| Crystal | Space group | System | Theory | Enthalpy of formation [eV/atom] | lab value |
|---|---|---|---|---|---|
| Y4AsS3 | I4/mmm | - | r²SCAN | -2.17 | - |
| Mn2GeSe4 | Pnma | - | r2SCAN+rVV10 | -0.66 | - |
| Y2W2O7 | I41md | NSP calculation | r²SCAN | -2.81 | - |
| α-CoV2O6 | C2/m | - | r2SCAN+rVV10 | -2.28 | - |
| β-WB | Cmcm | no spin | r²SCAN | -0.36 | WB (α, tetragonal Bg α-MoB-type, I41/amd): formation enthalpy -63 kJ/mol (298 K) |
| Gd4CCl5 | C2/m | - | r²SCAN | -1.96 | - |
| NaMg3Ga8 | P3m1 | - | r²SCAN | -0.07 | - |
| Cu2InBS4 | I-4 | - | r²SCAN | -0.52 | - |